1. NaYPd10 (space group P6/mmm), +0.8% uniaxial strain along [0001]: PBEsol calculated band gap 0.00 eV